Computed values

* an uncharged 180° domain wall in an NbOI2-type monolayer of NbOClBr (Cl and Br on alternate bridges, with the metals paired across Cl), started between two pairs of chains, two walls per 2 cells: r2SCAN+rVV10 (remark: not checked against measurements; the wall may be at a saddle, and functionals differ widely) wall line energy γ$_{DW}$ (negative values indicate a preference for stripes) 0.16 meV/Å, maximum polar displacement within a domain as a fraction of the single-domain value 0.99